Computed values

Task: estimate the rev-vdW-DF2 result for O2 P1 (P2$_1$/c).
Answer: compression modulus 32 GPa

Q: What does DFT (PBEsol) give for La2YIn3S6 (C2/m) (+2.25% biaxial strain in the (010) plane)?
A: The average electron effective mass is 0.80 mₑ.

Q: What does HSE06+D3(BJ) give for AgH$_4$C$_2$N$_3$Te$_2$ (P2$_1$/c)?
A: The calculated direct band gap is 3.273 eV and the reciprocal of the direction-averaged inverse hole effective mass is 1.290 mₑ.

Task: estimate the HSE06 hybrid DFT result for Au2 Sb2 Sn1 (R-3m) ((0001) biaxial strain, ε = +3%).
Answer: cell volume per atom 24.1 Å3/atom

Q: What does rev-vdW-DF2 give for Bi2SSe2 (R3m)?
A: The compression modulus is 36 GPa.

Task: estimate the r2SCAN meta-GGA result for ordered Hf$_{0.5}$Zr$_{0.5}$Pt$_6$In (I4/mmm).
Answer: cell volume per atom 16.2 Å3/atom

Q: What does SCAN+rVV10 give for In1 Sb1 Se2 (C2/m)?
A: The calculated E$_{gap}$ is 0.33 eV.

Task: estimate the optB88-vdW result for Mn4 Ta5 W1 (P4/mmm).
Answer: DOS within ~0.2 eV of E$_F$ 0.527 states/eV per atom

Task: estimate the AM05 result for Ge6 Si1 Sn5 (P3m1) (-3% (0001) biaxial strain, out-of-plane dimension fixed).
Answer: DOS within ~0.4 eV of E$_F$ 0.099 states/eV per atom, E(ε) − E(0) 22.70 meV per atom and mean biaxial stress (tension positive) -4.675 GPa

Q: What does vdW-DF3-opt2 give for Ge2 Rh1 (Fm-3m)?
A: The E$_f$ is -0.27 eV/atom.

Task: estimate the optB88-vdW result for C$_{10}$H$_6$Br$_2$CuI$_4$N$_2$ (P-1) (remark: doubtful: the run may have ended in a false, metastable or unconverged electronic or spin state).
Answer: highest spin magnetic moment among all atomic sites 0.000 Bohr magnetons

Q: What does optPBE-vdW give for Al1 H6 Lu1 (R-3m) (under an applied pressure of 2 GPa)?
A: The cell volume per atom is 8.0 Å3/atom.